First-principles data

compound  symmetry  system  functional  result
Bi₂Tl₂Se₅  P-3m1  -  LDA (VWN)  DOS within ~0.2 eV of E_F 0.338 states/eV per atom
CV₂  P-3m1  uniaxial [0001] strain of +1.2%  HISS  DOS within ~0.2 eV of E_F 0.301 states/eV per atom; ⟨v_F⟩ 3.034 10⁵ m/s; E_strained − E_unstrained 2.610 meV/atom; σ (uniaxial, tension positive) 6.299 GPa
Co₅Cu₃  Pmm2  lattice fixed to that of Rh₃Co₅  BEEF-vdW  DOS within ~0.2 eV of E_F 0.945 states/eV per atom; spin polarisation near the Fermi level -67.62 %; largest on-site spin moment 1.722 μB
V4FeS4  I4/m  -  r2SCAN  DOS within ~0.2 eV of E_F 0.584 states/eV per atom; spin polarisation near the Fermi level 4.47 %; largest on-site spin moment 2.463 μB
WV₂Si₆  C222  uniaxial [001] strain of +1%  PBEsol  DOS within ~0.2 eV of E_F 0.494 states/eV per atom; E_strained − E_unstrained 1.722 meV/atom; σ (uniaxial, tension positive) 3.986 GPa
Al₃CuRh  I4mm  -  r2SCAN  DOS within ~0.2 eV of E_F 0.380 states/eV per atom
hexagonal C40 titanium disilicide  -  (10-10) biaxial strain, ε = -2%  PBEsol  DOS within ~0.2 eV of E_F 0.394 states/eV per atom; E_strained − E_unstrained 15.21 meV/atom; ⟨σ_∥⟩ (tension positive) -8.895 GPa
RuCrTa₂  P4/mmm  -  r2SCAN  DOS within ~0.2 eV of E_F 0.299 states/eV per atom; ⟨v_F⟩ 4.183 10⁵ m/s; polycrystalline shear modulus in the Voigt-Reuss-Hill approximation 111.5 GPa; Young's modulus (Voigt–Reuss–Hill average) 292.2 GPa; elastic stiffness constant C11 475.3 GPa; elastic stiffness constant C12 153.7 GPa
Ba4Pt2AuZn  P-6m2  +2.4% biaxial strain in the (11-20) plane  r2SCAN+SOC  DOS within ~0.2 eV of E_F 0.709 states/eV per atom
Ir7Pd2  P-31m  -  HSE06  DOS within ~0.2 eV of E_F 0.830 states/eV per atom
Sn₅Pt₂  R-3m  -  BEEF-vdW  DOS within ~0.2 eV of E_F 0.400 states/eV per atom
SnSc₄PTe₂  P2/m  -  r2SCAN+D3(BJ)-ATM+SOC  DOS within ~0.2 eV of E_F 0.385 states/eV per atom
CoIrMo₂  P4/mmm  -  v2-sregTM  DOS within ~0.2 eV of E_F 0.566 states/eV per atom; ⟨v_F⟩ 5.787 10⁵ m/s
cubic titanium trialuminide  -  uniaxial [110] strain of -2%  revTPSS  DOS within ~0.2 eV of E_F 0.576 states/eV per atom; ⟨v_F⟩ 5.182 10⁵ m/s; E_strained − E_unstrained 4.583 meV/atom; σ (uniaxial, tension positive) -4.493 GPa
Ge₂Si  I4/mmm  starting model isostructural with MoSi₂  PBEsol  DOS within ~0.2 eV of E_F 0.427 states/eV per atom; ⟨v_F⟩ 12.04 10⁵ m/s; ΔE relative to I4/mmm 6.85 meV/atom
IrBiTe  Pmn21  -  vdW-DF2  DOS within ~0.2 eV of E_F 0.254 states/eV per atom; polycrystalline shear modulus in the Voigt-Reuss-Hill approximation 42.00 GPa; Young's modulus (Voigt–Reuss–Hill average) 106.1 GPa; Poisson's ratio (Voigt–Reuss–Hill average) 0.263; polycrystalline longitudinal sound velocity 3.535 km/s; transverse elastic wave velocity in the polycrystal 2.004 km/s